First-principles data

We ran r2SCAN+rVV10 on a (001)-oriented ferroelectric BaTiO<sub>3</sub> film (P4mm) sandwiched between short-circuited VN(001) electrodes (17 cation planes thick, ending in TiO2, rock-salt VN strained to fit the film, abrupt single-domain model, at the interface that the polarization points toward) (remark: not checked against measurements) and found that its interfacial Ti–V contact density (Ti in the film, V in the electrode) is 25.4 per nm², its minimum distance between Ti in the film and V in the electrode is 2.81 Å and its average length of interfacial contacts between Ti atoms of the film and V atoms of the electrode is 2.81 Å.